Simulation summary

[GW (G0W0@r2SCAN)] Ba4SrS5 (Immm): computed least direct gap = 4.03 eV, quasiparticle weight at valence top = 0.77, quasiparticle weight at conduction bottom = 0.82, computed band gap with spin-orbit coupling = 3.87 eV, computed least direct gap with spin-orbit coupling = 4.01 eV